DFT results

TiAlN₂ (titanium aluminum nitride) (No. 141), vacancy-mediated migration of Pt, alloy with ordered site occupancy, diffusing atom at a N lattice site, forming a pair with a missing N atom by PBEsol on r2SCAN geometries (remark: not checked against measurements) → impurity–vacancy binding energy (positive if attractive) 1.03 eV
MoSi₂ (molybdenum silicide) (No. 139), vacancy-mediated migration of Cu, on the Si sublattice, in a pair with one Si vacancy by RPBE on r2SCAN geometries (remark: not checked against measurements; may not be converged with the cell's size; a lower, disordered structure isn't counted) → impurity–vacancy binding energy (positive if attractive) -0.59 eV
TaC (tantalum carbide) (No. 225), vacancy-mediated migration of Al, on the Ta sublattice, in a pair with one Ta vacancy by PBEsol on r2SCAN geometries (remark: not checked against measurements) → impurity–vacancy binding energy (positive if attractive) -0.11 eV
RuAl intermetallic (No. 221), vacancy-mediated migration of Ti, on the Al sublattice, in a pair with one Al vacancy by RPBE on r2SCAN geometries (remark: not checked against measurements; the vacancy wasn't relaxed in its final electronic state) → impurity–vacancy binding energy (positive if attractive) -0.03 eV
NiSi (Pnma), Ti migration by the vacancy mechanism, on Ni's site, paired with a vacancy of Ni, axes b < a < c by PBEsol on r2SCAN geometries (remark: not checked against measurements) → impurity–vacancy binding energy (positive if attractive) 0.23 eV
Ta₂N (tantalum nitride) (No. 162), vacancy-mediated migration of Mo, on the Ta sublattice, in a pair with one Ta vacancy by RPBE on r2SCAN geometries (remark: not checked against measurements) → impurity–vacancy binding energy (positive if attractive) 0.24 eV
ZrN (zirconium nitride) (No. 225), vacancy-mediated migration of Ru, on the N sublattice, in a pair with one N vacancy by PBEsol on r2SCAN geometries (remark: not checked against measurements) → impurity–vacancy binding energy (positive if attractive) 0.03 eV
Mo2N (I41/amd), Ta migration by the vacancy mechanism, on Mo's site, paired with a vacancy of Mo by RPBE on r2SCAN geometries (remark: not checked against measurements; the host's order may not be its lowest; the perfect host can distort, which makes this less sure; the ideal crystal is unstable in this method) → impurity–vacancy binding energy (positive if attractive) 0.07 eV
WC (P-6m2), Ag migration by the vacancy mechanism, on W's site, paired with a vacancy of W by PBEsol on r2SCAN geometries (remark: not checked against measurements) → impurity–vacancy binding energy (positive if attractive) 1.03 eV
TiSi₂ (titanium silicide) (No. 70), vacancy-mediated migration of Ni, Ti-site substitutional–vacancy pair, vacancy also on the Ti site, a shortest and c longest axis by RPBE on r2SCAN geometries (remark: not checked against measurements) → impurity–vacancy binding energy (positive if attractive) 0.41 eV
TaSi₂ (tantalum silicide) (No. 180), vacancy-mediated migration of Ag, on the Ta sublattice, in a pair with one Ta vacancy by RPBE on r2SCAN geometries (remark: not checked against measurements) → impurity–vacancy binding energy (positive if attractive) 0.18 eV
CuAl2 (I4/mcm), Ge migration by the vacancy mechanism, on Al's site, paired with a vacancy of Al by optB86b-vdW on r2SCAN geometries (remark: not checked against measurements) → impurity–vacancy binding energy (positive if attractive) 0.11 eV
TiC (titanium carbide) (No. 225), vacancy-mediated migration of Au, on the C sublattice, in a pair with one C vacancy by r²SCAN (remark: not checked against measurements) → impurity–vacancy binding energy (positive if attractive) 0.12 eV
TiN (titanium nitride) (No. 225), vacancy-mediated migration of Al, on the N sublattice, in a pair with one N vacancy by RPBE on r2SCAN geometries (remark: not checked against measurements) → impurity–vacancy binding energy (positive if attractive) 0.16 eV
Ta₄N₃ (tantalum nitride) (No. 139), vacancy-mediated migration of Al, alloy with ordered site occupancy, diffusing atom at a Ta lattice site, forming a pair with a missing Ta atom by PBEsol on r2SCAN geometries (remark: not checked against measurements) → impurity–vacancy binding energy (positive if attractive) 0.12 eV
CoSi₂ (cobalt silicide) (No. 225), vacancy-mediated migration of Ru, on the Co sublattice, in a pair with one Co vacancy by RPBE on r2SCAN geometries (remark: not checked against measurements) → impurity–vacancy binding energy (positive if attractive) 0.16 eV
HfN (hafnium nitride) (No. 225), vacancy-mediated migration of Co, on the N sublattice, in a pair with one N vacancy by PBEsol on r2SCAN geometries (remark: not checked against measurements) → impurity–vacancy binding energy (positive if attractive) 0.09 eV
RuTi intermetallic (No. 221), vacancy-mediated migration of W, on the Ti sublattice, in a pair with one Ti vacancy by PBEsol on r2SCAN geometries (remark: not checked against measurements) → impurity–vacancy binding energy (positive if attractive) 0.21 eV
NiAl intermetallic (No. 221), vacancy-mediated migration of Zn, on the Ni sublattice, in a pair with one Ni vacancy by r²SCAN (remark: not checked against measurements) → impurity–vacancy binding energy (positive if attractive) 0.06 eV
WSi₂ (tungsten silicide) (No. 139), vacancy-mediated migration of Al, on the Si sublattice, in a pair with one Si vacancy by PBEsol on r2SCAN geometries (remark: not checked against measurements; may not be converged with the cell's size) → impurity–vacancy binding energy (positive if attractive) -0.16 eV
TiAl₃ intermetallic (No. 139), vacancy-mediated migration of Si, on the Al sublattice, in a pair with one Al vacancy by r²SCAN (remark: not checked against measurements) → impurity–vacancy binding energy (positive if attractive) 0.10 eV
MoC (P-6m2), Al migration by the vacancy mechanism, on C's site, paired with a vacancy of C by r²SCAN (remark: not checked against measurements) → impurity–vacancy binding energy (positive if attractive) 0.31 eV
NbB₂ (niobium boride) (No. 191), vacancy-mediated migration of Ru, on the Nb sublattice, in a pair with one Nb vacancy by RPBE on r2SCAN geometries (remark: not checked against measurements) → impurity–vacancy binding energy (positive if attractive) -0.01 eV
Ti2AlN (P63/mmc), Si migration by the vacancy mechanism, on Al's site, paired with a vacancy of Al by PBEsol on r2SCAN geometries (remark: not checked against measurements) → impurity–vacancy binding energy (positive if attractive) 0.15 eV
Ti (No. 194), vacancy-mediated migration of W, on the Ti sublattice, in a pair with one Ti vacancy by optB86b-vdW on r2SCAN geometries (remark: not checked against measurements) → impurity–vacancy binding energy (positive if attractive) 0.12 eV
Ti₅Si₃ (titanium silicide) (No. 193), vacancy-mediated migration of Ni, on the Ti sublattice, in a pair with one Ti vacancy by optB86b-vdW on r2SCAN geometries (remark: not checked against measurements; a lower electronic state may exist) → impurity–vacancy binding energy (positive if attractive) 0.07 eV
TaN (tantalum nitride) (No. 187), vacancy-mediated migration of Cu, on the Ta sublattice, in a pair with one Ta vacancy by optB86b-vdW on r2SCAN geometries (remark: not checked against measurements) → impurity–vacancy binding energy (positive if attractive) 0.59 eV
TiTaN₂ (titanium tantalum nitride) (No. 141), vacancy-mediated migration of Ni, alloy with ordered site occupancy, diffusing atom at a N lattice site, forming a pair with a missing N atom by optB86b-vdW on r2SCAN geometries (remark: not checked against measurements) → impurity–vacancy binding energy (positive if attractive) 0.48 eV
Ti2AlC (P63/mmc), Co migration by the vacancy mechanism, on Al's site, paired with a vacancy of Al by RPBE on r2SCAN geometries (remark: not checked against measurements) → impurity–vacancy binding energy (positive if attractive) 0.24 eV